Calculated properties

When Fe₄NiPtB₆ (C2/m) (superlattice with 2/2 periodicity) is calculated with DFT-PBE, the mean distance from Ni to its 7 nearest neighbours is 2.158 Å and the mean distance from Pt to its 7 nearest neighbours is 2.255 Å.